Calculated properties

r²SCAN gives Ga3AlSeTeS4 in Cm a formation energy from the elements of -0.79 eV/atom.
HSE predicts that Cs2PtCl2Br2 in Pmm2 (-3% biaxial strain in the (001) plane, other dimensions held) has a calculated E_g of 3.33 eV.